Simulation summary

formula & symmetry & system & method & work function [eV] & observed \\
\hline
MnCo3 & Immm & (112) face & r2SCAN & 4.44 & - \\
NaLiInGe & P-3m1 & (0001) face & r2SCAN & 2.08 & - \\
RuCuZn2 & I4/mmm & (101) face & r2SCAN & 4.36 & - \\
Mn2RuAl2Ge & P4/mmm & (103) face & r2SCAN & 4.39 & - \\
Y2NiBC2 & P4/nmm & (001) face, no spin & r2SCAN & 3.78 & - \\
Mn5BeB2 & I4/mcm & (102) surface & r2SCAN & 4.51 & - \\
iron palladium & P2_1/m & (210) face & r2SCAN & 4.64 & - \\
SrCaAu2As2 & P-3m1 & (10-13) face & r2SCAN+rVV10 & 2.86 & - \\
CuAuGa2Al2 & P4mm & (100) face & r2SCAN & 4.42 & - \\
B20 cobalt monosilicide & - & (210) face, no spin & r2SCAN & 4.89 & CoSi (P213): work function = 4.87 eV (polycrystal) \\
Y2BiSe & P63/mmc & (10-11) surface & r2SCAN & 3.84 & - \\
Co7Zn & Fm-3m & (110) face & r2SCAN & 4.50 & - \\
iron digermanide & Fm-3m & (311) face & r2SCAN & 4.57 & - \\
Mn2NiSb & Pmn21 & (010) surface & r2SCAN & 4.15 & - \\
MoFe2B4 & Immm & (141) face & r2SCAN & 4.61 & - \\
Y2Cr3S12 & P-1 & (001) face & r2SCAN & 5.88 & - \\
alpha-titanium(III) oxide & - & (11-23) face & r2SCAN & 2.94 & Ti2O3 (R-3c): work function = 3.9 eV (single crystal, (10-12) face, UHV cleaved) \\
Ni3Ge2 & R-3m & (01-12) face, no spin & r2SCAN & 4.84 & - \\
Mn3CrTe6 & P-31c & (0001) face & r2SCAN & 4.49 & - \\
Ta3W & Immm & (015) face & r2SCAN & 4.07 & - \\
Tc2MnB & Cmcm & (131) face & r2SCAN & 4.53 & - \\
Ti3W5Ir2 & P4/mmm & (111) face & r2SCAN & 4.49 & - \\
ZrNiSi & Pnma & (112) face, no spin & r2SCAN & 4.10 & - \\
MnFe2B2 & Cmmm & (111) face & r2SCAN & 4.68 & - \\
LiVCoGe & F-43m & (100) face & r2SCAN & 3.89 & - \\
K2MgSn & P6_3/mmc & (0001) face & r2SCAN & 1.48 & - \\
ScV2Re3C4 & P6_3/mmc & (10-10) face & r2SCAN & 4.33 & - \\
YThCrCoSi4 & Pmmn & (012) surface & r2SCAN & 3.00 & - \\
ScTiFe3Si & P6_3mc & (11-20) face & r2SCAN & 3.91 & - \\
Mn2Co4B3 & Pmma & (201) surface & r2SCAN & 4.28 & - \\
Mn4PdPt3 & I4/mmm & (112) face & r2SCAN & 4.38 & - \\
LiNiMo2N4 & Pbcm & (102) surface & PBEsol & 4.13 & - \\